Simulation summary

a CuInP2S6-type monolayer of CuBiP2S6 in its polar form (the polar form is taken with its dipole pointing up, doped by two symmetric gates, carriers at 300 K, atoms held fixed) was studied in PBEsol (remark: not checked against measurements; rough if the carriers fill a light pocket), where its electron chemical potential referenced to the valence band maximum (VBM) at a hole density p2D = 10×10¹³ cm⁻² equals -23 meV, its electron chemical potential referenced to the valence band maximum (VBM) at a hole density p2D = 3×10¹³ cm⁻² equals 25 meV, its electron chemical potential referenced to the valence band maximum (VBM) at a hole density p2D = 1×10¹³ cm⁻² equals 58 meV, its EF − EC at n = 1×10¹³ cm⁻² equals 3 meV and its EF − EC at n = 3×10¹³ cm⁻² equals 53 meV.
Within optB88-vdW//rev-vdW-DF2, SiH3 on the Si-terminated TiSi2(111) slab (Strukturbericht C54, initial F adatom density 15.4 per nm²) (1.36 nm² cell) (remark: the same calculation in rev-vdW-DF2 missed its lab check on clean surfaces; the surface itself rearranges; the layer rearranges into a lower form than its reference; the layer has a lower arrangement that the search missed; may include a further rebuilding of the surface) is found to have a formation energy relative to SiH4(g) and H2(g) of 0.49 eV and a ΔE_ads relative to the clean surface (positive = weaker adsorption) of 0.84 eV.
A W atom occupying a Pb lattice site (W_{Pb}) in macedonite (lead titanate) was studied in DD-RSH-CAM, where its zero-phonon line for hole capture in charge state +2 equals 1.96 eV, its Franck–Condon relaxation energy on hole trapping by the +2 charge state equals 1.04 eV, its mean phonon energy of the q → q + 1 hole-capture transition with q = +2 equals 70 meV, its classical energy barrier for hole capture by multiphonon emission at charge +2 equals 0.20 eV, its PL peak position for radiative hole capture by the +2 charge state equals 0.92 eV and its emission bandwidth at room temperature for hole capture by a center of charge +2 equals 0.68 eV.
the first intermediate in the aqueous cleavage of the Si-N bond of SiF3-N(SiH3)2 (a cluster model of silicon nitride) by F⁻ (1 further explicit water, etchant at 1 mol/L, associative path; at this point: adduct) was studied in B3LYP-D4/C-PCM, where its Si(central)–N(leaving) bond length equals 1.736 angstrom.
Within r²SCAN, a defect pair of an Y atom occupying a Zr lattice site and an O vacancy (Y_{Zr}–V_{O}) in zircon-type ZrSiO4 (charge -1) (remark: such values missed their lab check) is found to have an O 1s BE(defective) − BE(pristine), initial state only, 2-atom mean for the lower-valued of 2 kinds of site at 3.4 Å from the defect centre of -0.44 eV and an O 1s BE shift vs. defect-free bulk in the initial-state approximation (single atom 3.4 Å from the defect centre, higher-valued of 2 environments at this distance) of -0.39 eV.
Within LDA, monolayer GeTe in the SnS structure (relaxed from a polar start) (remark: not checked against measurements) is found to have a lattice parameter in the armchair direction of 4.199 angstrom, a zigzag lattice constant of 4.142 angstrom, a distance between the top and bottom atomic planes of 3.02 angstrom, an off-center displacement of the metal ions along the armchair axis of 0.177 angstrom, an in-plane P_2D of 259 pC/m and an effective charge from the dipole moment per metal atom divided by its polar displacement of 7.9 e.
The reaction Ti(OiPr)4 → Ti(OiPr)3* + OiPr* (dissociative adsorption) on bare ZrO2(-111) (monoclinic) (1.33 nm² cell) was studied in r²SCAN+rVV10 (remark: the saddle covers only a later part of the step), where its μz(TS) − μz(initial surface) per cell with z pointing out of the surface equals 0.67 e Å.
SiH2Br2* → SiHBr2* + H* on the Sc/Si-terminated ScSi(010) surface (lattice constants c < a < b) was studied in harmonic transition-state theory on rev-vdW-DF2 (remark: this method missed its lab check on barriers; it probably has a faster way to split; further bonds break past the saddle), where its log10 of the probability of reaction per surface impingement from the gas at 300 °C equals 0.0.